Within r²SCAN+rVV10, the reaction Hf(NMe2)4 → Hf(NMe2)3* + NMe2* (Hf(NMe2)4 = tetrakis(dimethylamido)hafnium) at a full inhibitor layer of butanethiol (bound by BuSH → C4H9S* + H*; 0.8 per nm²) on bare a-HfO<sub>2</sub> (1.19 nm² of surface per supercell) (remark: not checked against measurements; one patch of a glass that a learned potential made) is found to have a reaction energy from the separated reactants to the adsorbed products of -2.37 eV.

Bis(ethylcyclopentadienyl)ruthenium adsorbed on a full inhibitor layer of acetone (bound by acetone → C3H5O* + ½ H2; 3.4 per nm²), less one molecule per cell, on bare TiN(100) (1.78 nm² cell) was studied in r²SCAN+rVV10, where its minimum interatomic distance between C of the adsorbed molecule and Ti of the substrate surface equals 3.00 Å, its vertical distance of the precursor's Ru above the undisturbed layer's highest heavy atom equals 1.6 Å and its net Bader charge of the adsorbed molecule equals -0.01 e.

Within transition-state theory on r²SCAN+rVV10, H2 adsorbed on methylated amorphous SiO2 (a model of SiOCH), with 2.8 Si-CH3 and 1.4 OH per nm², carrying the product of O-H* + MoCp2H2 → O-MoH2(C5H5)* + CpH (cell footprint 1.45 nm², gas pressure set to 10 Pa) (remark: not checked against measurements; one patch of a glass that a learned potential made; the slab may have a lower form) is found to have a log10 of the equilibrium fractional coverage by the intact molecule at 250 °C, ignoring reactions of -8.5.